Computed values

Within r²SCAN, Ba2Pd2In (C2/c) (remark: metallic, and in good metals electrons carry most of the heat) is found to have a B/G of 2.68, a longitudinal sound velocity of 3.13 km s⁻¹, a shear sound velocity of 1.56 km s⁻¹, an average acoustic velocity of 1.75 km s⁻¹, a Debye temp. of 171 K and a κ_L,min of 0.37 W/m·K.

Ti2AgIn3 (P4/mmm) was studied in r²SCAN (remark: metallic, and in good metals electrons carry most of the heat), where its B/G equals 1.96, its longitudinal sound velocity equals 4.36 km s⁻¹, its shear sound velocity equals 2.40 km s⁻¹, its average acoustic velocity equals 2.68 km s⁻¹, its Debye temp. equals 297 K and its κ_L,min equals 0.71 W/m·K.